Calculated properties

1. clean Mo(110) surface, MoO2Cl2 adsorbed on a full inhibitor layer of butanoic acid (bound by nPrCOOH → C4H7O* + O* + ½ H2; 3.9 per nm²), less one molecule per cell,, supercell area of 1.54 nm²: r²SCAN+rVV10 shortest Mo–Mo distance between the molecule and the surface 2.68 Å